orthorhombic CaSi in Cmcm, No. 63, Ca self-interstitial / PBEsol + transition-state theory with r2SCAN vibrations (remark: the same calculation in r2SCAN missed its lab check on diffusion in compounds) / lg D of the migrating defect in the [100] direction (a axis), D in cm² s⁻¹, 300 °C: -8.7
a shorted capacitor of polar (Pca21) Hf0.5Zr0.5O2 (001) between NiO2-ended LaNiO3(001) electrodes, 8 cation planes thick, ordered alloy, cubic perovskite LaNiO3 strained to fit the film, abrupt single-domain model, polarization counted from cubic fluorite / RPBE on r2SCAN+rVV10 geometries (remark: not checked against measurements; the electrode is strained by up to 6.2%; an electrode reconstructed; a band edge is near the Fermi level in r2SCAN+rVV10, so carriers may spill into the film) / normal component of the electric field within the film (negative if directed against the polarisation): -1.5 MV/cm
amorphous Si3N4 film surface with NH2 and NH site densities of 4.3 and 4.3 nm⁻², respectively, (cyclopentadienyl)trimethoxohafnium adsorbed on a full inhibitor layer of acetic acid (bound by AcOH + NH2* → C2H3O2* + NH3; 4.3 per nm²), 1.16 nm² cell / optB88-vdW//r2SCAN+rVV10 (remark: not checked against measurements; one patch of a glass that a learned potential made; the slab has a lower form) / ΔE_ads for the molecularly adsorbed state (negative = stable): -0.97 eV
antipolar orthorhombic (Pbca) Hf0.5Zr0.5O2 with Al on 6.25% of the cation sites and compensating vacancies on 1.56% of the O sites, clamped to the polar phase's (111) plane at +2% biaxial strain, in its own lowest orientation, one quasi-random Hf15Zr15Al2O63 cell / HSE06 on r2SCAN+rVV10 geometries (remark: not checked against measurements) / total energy difference with respect to the Pca2_1 ferroelectric film: 17.5 meV per formula unit
4H-SiC in P63mc, No. 186, Ni substituting for Si, on the hexagonal site of Si, net spin 2 μB at charge 0 and 3 μB at charge -1 / DD-r2SCAN (remark: from an extrapolated curve; such barriers missed their lab check, and real ones can be far lower) / classical hole capture barrier at charge -1 from the configuration coordinate diagram: 0.51 eV
amorphous In2O3, O atom (neighbours In at 2.07 Å (which has 5 O), In at 2.14 Å (5 O), In at 2.18 Å (5 O), In at 2.33 Å (6 O)), defect-free, quenched sample 4, 1 eV broadening, energy scale calibrated to ZnO's measured peak / r2SCAN with half a core hole (remark: such values missed their lab check; a learned potential made the glass) / O K-edge onset energy (σ = 0.25 Mb): 531.53 eV / O K-edge XAS intensity-weighted average energy (IWAE, 528–548 eV): 538.39 eV / oxygen K-edge absorption peak energy (1st of 2 peaks): 533.7 eV / O K-edge NEXAFS peak energy (2nd peak out of 2): 538.0 eV
normal Ga-O bond near the interface of a-HfO2 on a-InGaZnO4, 1.4 Å into the amorphous InGaZnO4 from interface 2, total charge 0, reaction: among the atoms of Ga-O + H2, a step that breaks Ga-O and H-H and forms Ga-O, In-H, Zn-O and O-H / DFT (r2SCAN) (remark: one path at one site in one model; a more direct path may be much lower; not checked against measurements) / forward activation energy: 0.87 eV / Ea,rev: 0.98 eV
gas-phase reaction Ge(OiPr)4 → Ge(OH)(OiPr)3 + propene / transition-state theory on PBE0-D3(BJ) (remark: not checked against measurements) / log10 k_uni (s⁻¹) in the high-pressure limit at 200 °C: -12.3 / log10 k_uni (s⁻¹) in the high-pressure limit at 300 °C: -7.7 / log10 k_uni (s⁻¹) in the high-pressure limit at 400 °C: -4.4
Mo(CO)6 on O-capped TiN(111), one full O layer on the next layer's N sites, coverage 1.08 per nm², intact / RPA@PBEsol//r2SCAN+rVV10 (remark: not checked against measurements; an idealized termination) / adsorbate binding energy Eb (more negative = stronger binding): -0.42 eV
sublimation Mg2(iPr-amd)4(s) → Mg2(iPr-amd)4(g), molecular crystal, space group C2/c, 2 formula units per primitive cell / rev-vdW-DF2 (remark: this method missed its lab check on differences between like compounds; this functional's sublimation energies depend on the pseudopotentials) / sublimation energy at 0 K without ZPE: 174.2 kJ mol⁻¹ / molar enthalpy of sublimation at T = 298 K, taken as the electronic sublimation energy minus 2RT: 169.3 kJ mol⁻¹ / cohesive energy of the crystal relative to unrelaxed molecules: 177.5 kJ mol⁻¹ / molecular relaxation energy (gas-phase minimum minus isolated molecule at its crystal geometry): -3.2 kJ mol⁻¹
α-quartz SiO2 in P3221, No. 154, Cr substituting for Si, net spin 2 μB at charge 0 and 3 μB at charge -1 / hybrid DFT (HSE06) (remark: such values missed their lab check) / energy released on relaxing charge state 0 from the equilibrium geometry of charge state -1 to its own: 1.60 eV / mean number of phonons emitted (Huang–Rhys factor) on relaxing in charge state 0 from the charge -1 geometry: 52 / effective phonon energy ħΩ in charge state 0, along the 0/-1 configuration coordinate: 26 meV / energy released on relaxing charge state -1 from the equilibrium geometry of charge state 0 to its own: 1.61 eV / mean number of phonons emitted (Huang–Rhys factor) on relaxing in charge state -1 from the charge 0 geometry: 48 / effective phonon energy ħΩ in charge state -1, along the 0/-1 configuration coordinate: 28 meV
α-WCl6 / rev-vdW-DF2 (remark: not checked against measurements; has imaginary modes) / harmonic-phonon reaction enthalpy for formation from solid W and Cl2 gas (298 K, 1 bar): -1.022 eV/atom